* HgZn4S5 in I-4, -0.8% equibiaxial strain in (001): r2SCAN+SOC calculated E_g 1.91 eV
* Bi4S4I3Cl in Cm, using the Bi4Se4I3Cl cell parameters: PBEsol+D3(BJ) calculated E_g^dir 1.727 eV
* Sc2SiSe in R-3m: DFT-r2SCAN DOS near E_F (about ±0.2 eV) 0.189 states/eV per atom, mean Fermi velocity ⟨v_F⟩ 5.463 10⁵ m/s, direction-averaged ω_p 2.630 eV, Drude ħω_p (ab-plane component) 2.773 eV, intraband plasma frequency ω_p (E ∥ c) 2.316 eV, (ρλ)_avg over directions 41.78 10⁻¹⁶ Ω m²
* RbLiCu2Br4 in I222: DFT-HSE06 average volume per atom 31.3 Å³ per atom
* InAlP2 in P3m1, at a pressure of 1 GPa: GFN1-xTB (tight binding) wavenumber of the lowest-lying optical phonon at the Brillouin zone centre (negative if imaginary) 51.04 cm^-1
* Cd5Hg2S6Se in Imm2: vdW-DF-C09 hole conductivity effective mass (directional harmonic mean) 0.194 mₑ
* ZrTiWSi6 in P2: DFT-HSE06 (remark: doubtful: it includes the strain energy of another functional's geometry) formation enthalpy -0.48 eV/atom
* LuRhH6 in R-3m: PET-OMAD-S (machine-learned potential) wavenumber of the lowest-lying optical phonon at the Brillouin zone centre (negative if imaginary) -531.0 cm^-1